DFT results

Q: What does r2SCAN give for Ca2In3Si2 (space group C2/m)?
A: The stiffness coefficient c11 is 96.0 GPa, the stiffness coefficient c12 is 33.2 GPa, the stiffness coefficient c13 is 25.5 GPa, the stiffness coefficient c22 is 94.7 GPa, the stiffness coefficient c23 is 28.6 GPa and the stiffness coefficient c33 is 82.8 GPa.

Q: What does r2SCAN give for tetragonal Ca3 Cu1 Rh2 (space group P4/mmm, no. 123)?
A: The perceptual lightness L* is 84, the CIELAB a* is 0.00, the yellowness (b*) is 7 and the chroma in the CIE L*a*b* colour space is 7.

Task: estimate the r2SCAN result for tetragonal Co3 Fe1 (space group P4/mmm, no. 123).
Answer: width of the hyperbolic region 0.00 eV and average interband dielectric loss factor ε″ over the 800–2500 nm band 30

Task: estimate the r2SCAN result for trigonal Br1 Cl1 Li2 (space group P3m1, no. 156).
Answer: electric field gradient Vzz at Br 2.06 ×10²¹ V/m², η of the EFG at Br 0.00, Br quadrupolar coupling constant CQ (absolute value) 15.4 MHz, highest nuclear quadrupole resonance frequency of bromine 7.70 MHz, electric field gradient Vzz at Cl -1.01 ×10²¹ V/m² and η of the EFG at Cl 0.00

Task: estimate the r2SCAN shifted to the HSE06 gap result for Tl2Ni3Se4 (space group Fmmm).
Answer: na(589 nm) 4.21, refractive index for 589 nm light polarised parallel to the b-axis 4.53 and index of refraction along c at a wavelength of 589 nm 4.16

Q: What does r2SCAN give for ScZrRuZn (space group P4mm)?
A: The unscreened Drude plasma frequency ħω_p is 4.03 eV, the lowest bare plasma energy over all polarisations is 3.94 eV, the ħω of the lowest plasmon is 13.75 eV, the solar absorptivity of the opaque material is 47 %, the visible transmittance T_vis at a film thickness of 10 nm is 21 % and the width of the hyperbolic region is 0.00 eV.

Q: What does r2SCAN+rVV10 give for monoclinic Br2 F1 Hg1 Tl1 (space group P21/m, no. 11)?
A: The hole DOS mass mdh is 2.8 m_e, the NV (300 K) is 1.2e+20 cm^-3 and the VB1–VB2 splitting is 0.14 eV.

Task: estimate the r2SCAN+rVV10 result for monoclinic Ba6 Bi1 P3 (space group P21/m, no. 11).
Answer: stiffness coefficient c11 42.5 GPa, stiffness coefficient c12 18.5 GPa, stiffness coefficient c13 20.1 GPa, stiffness coefficient c22 50.1 GPa, stiffness coefficient c23 23.2 GPa and stiffness coefficient c33 48.6 GPa

Q: What does r2SCAN give for Mg3Ni4Sn2 (space group P-3m1)?
A: The interband imaginary permittivity ε″ at 0.5 eV is 57, the interband imaginary permittivity ε″ at 0.75 eV is 20, the interband imaginary permittivity ε″ at 1 eV is 11, the interband imaginary permittivity ε″ at 1.25 eV is 12, the interband imaginary permittivity ε″ at 1.5 eV is 12 and the interband imaginary permittivity ε″ at 2 eV is 15.

Task: estimate the r2SCAN result for orthorhombic Ca1 La2 Si4 Zn4 (space group Immm, no. 71).
Answer: bulk modulus B0 80 GPa

Task: estimate the r2SCAN result for tetragonal B14 La4 Ni1 (space group P4/mnc, no. 128).
Answer: electric field gradient Vzz at La -7.12 ×10²¹ V/m², η of the EFG at La 0.68, La quadrupolar coupling constant CQ (absolute value) 35.5 MHz, highest nuclear quadrupole resonance frequency of lanthanum 7.23 MHz, electric field gradient Vzz at Ni 3.58 ×10²¹ V/m² and η of the EFG at Ni 0.00

Task: estimate the HSE06 result for tetragonal Br2 Cl4 K2 Pd1 (space group I4/mmm, no. 139).
Answer: calculated Eg (direct) 1.72 eV and calculated band gap including spin-orbit coupling 1.48 eV